amorphous InGaZnO4 cooled from the melt at 3 K/ps, In atom (with a share of the trapped electrons; neighbours O at 2.10, 2.25, 2.42 and 2.45 Å; nearest metal Ga at 2.66 Å; 3.48 Å from the defect) at interstitial H (charge -1; as a hydroxyl; nearest metals Ga at 2.4 Å, Zn at 2.5 Å, Zn at 2.9 Å, Zn at 2.9 Å and Ga at 3.1 Å) / HSE06 ΔSCF on r2SCAN geometries (remark: not checked against measurements; a learned potential made the glass; metals trap two of the electrons, and in HSE06 such forms are almost never as stable as charge +1; without the cell's charged background, about 0.2 eV higher per unit of positive charge) / In 3d XPS binding energy shift vs. the mean over In atoms in the defect-free film: -0.47 eV